Sc6Fe15Ga8 (space group Fm-3m) | a learned potential, Reuss's bound at 300 K, on a structure that the potential relaxed and DFT didn't | K_R (300 K, MLIP) 97.3 GPa
NiBi (space group P63/mmc) | a learned potential, Reuss's bound at 300 K, on a structure that the potential relaxed and DFT didn't | K_R (300 K, MLIP) 91.4 GPa